Calculated properties

Task: estimate the r2SCAN result for Fe2CuGa (I4/mmm).
Answer: site moments (Fe) 2.71 μB and site moments (Ga) -0.10 μB

Q: What does r2SCAN give for MnZn2Al (P4/mmm)?
A: The site moments (Mn) is 3.29 μB, the site moments (Zn) is -0.07 μB and the site moments (Al) is -0.11 μB.

Task: estimate the r2SCAN result for Fe2NiB (I-4).
Answer: site moments (Ni) 0.63 μB and site moments (B) -0.16 μB

Task: estimate the r2SCAN result for Pb2GdTaO6 (C2/m).
Answer: site moments (Gd) 6.85 μB